First-principles data

When Ge(110) contacted by PdSn is calculated with r²SCAN with HSE06 band edges (remark: this method failed its lab check), the ΦBn is 0.63 eV and the ΦBp is 0.02 eV.
We ran r²SCAN+rVV10 with HSE06 band edges on the PbSe(100)/cubic CdS(110) heterointerface and found that its valence band offset (PbSe relative to CdS) is 1.51 eV.
We ran r2SCAN on substitutional P at the SiO₂/Si(001) interface, Si site, rough interface model (sheet concentration of 1.69×10¹⁴ atoms/cm²) (remark: another sort of site lies lower; a nearly equal site gives another shift; energies inside the oxide are probably several eV too high; an idealized interface; this method failed its lab check) and found that its energy difference ΔE for Si-site substitution in bulk-like Si, measured from the main interface site is 0.09 eV, its energy for Si-site substitution in the sixth atomic plane of Si with respect to the main interfacial site is 0.08 eV, its E_rel (substitutional, Si atomic layer 3, main interface site = 0) is 0.04 eV, its E(Si site, 1st atomic layer of Si) − E(main interface site) is 1.14 eV, its E(Si site, 2nd atomic layer of Si) − E(main interface site) is 0.00 eV and its substitutional site energy on the O site at the interface, relative to the main interface site is -0.32 eV.
When SiGe(001) contacted by Li is calculated with r²SCAN with HSE06 band edges, the ΦBn is 0.19 eV and the ΦBp is 0.85 eV.
When NaI(110) with a Pd₂Ge(101̄1) overlayer is calculated with r²SCAN+rVV10 with HSE06 band edges (remark: this method failed a lab check: a barrier's change between two metals on one substrate), the ΦBn is 2.00 eV and the ΦBp is 2.47 eV.
We ran r2SCAN on substitutional Sb on the Si site at the C54-TiSi₂(010)/Si(001) interface (sheet concentration of 1.35×10¹⁴ atoms/cm²) (remark: the contact is strongly strained; an idealized interface; this method failed its lab check) and found that its energy difference ΔE for Si-site substitution in bulk-like Si, measured from the main interface site is 0.91 eV, its relative energy (Si site in the 7th atomic layer of Si vs. main interface site) is 0.78 eV, its E_rel (substitutional, Si atomic layer 3, main interface site = 0) is 0.14 eV, its E(Si site, 2nd atomic layer of Si) − E(main interface site) is 0.00 eV, its E(Si site, 1st atomic layer of Si) − E(main interface site) is 0.14 eV and its ΔE(X_Si, layer 2 of C54-TiSi₂), referenced to the main interface site is 0.09 eV.
When Cu(001) on MgTiO3(0001) (ilmenite structure) is calculated with r²SCAN+rVV10 with HSE06 band edges, the ΦBn is 1.78 eV.
We ran r²SCAN+rVV10 on Pm-3m TaIr3(100) on P4/mbm Mo3B2(100) and found that its ideal work of separation is 5.51 J/m2, its d_min (film–substrate) is 2.17 angstrom and its work function difference (TaIr₃ minus Mo₃B₂) is 0.61 eV.
We ran r2SCAN on α-Ga₂O₃(112̄0) contacted by TaRu and found that its energy per unit interface area is -1.84 J/m2.
We ran r²SCAN+rVV10 on the VNi₃(001)/SiO₂(001) (P4₁2₁2) interface and found that its d_min (film–substrate) is 1.82 angstrom and its interface dipole barrier is -1.40 eV.
We ran r²SCAN+rVV10 on the bcc W(110)/Ag₂GeO₃(011) interface (remark: this method failed a lab check: work of separation) and found that its ideal work of separation is 3.55 J/m2.
We ran r²SCAN+rVV10 on the TmIn₃(111)/ZrSe₂(0001) interface (remark: this method failed a lab check: work of separation) and found that its ideal work of separation is 0.69 J/m2.
When Ga₂AsP(110) contacted by Pt₇Cu is calculated with r²SCAN with HSE06 band edges (remark: this method failed its lab check), the ΦBn is 0.95 eV and the ΦBp is 0.86 eV.
When Tl(0001)/Pd₂Si(0001) is calculated with r²SCAN+rVV10, the ideal work of separation is 1.65 J/m2, the work of adhesion Wad (at most 2γ_metal) is 0.94 J/m2, the contact angle θ is 0 ° and the metal–substrate distance is 2.05 angstrom.
When the Co₂Al₉(101)/rhombohedral InSe(0001) interface is calculated with r²SCAN+rVV10, the d_min (film–substrate) is 2.28 angstrom and the interface dipole barrier is -0.91 eV.
We ran r²SCAN+rVV10 with HSE06 band edges on ML WSSe (S side down) supported on As(011̄2) (remark: this method failed a lab check: a barrier's change between two contacts, against spectra) and found that its ΦBn is 0.464 eV and its ΦBp is 1.466 eV.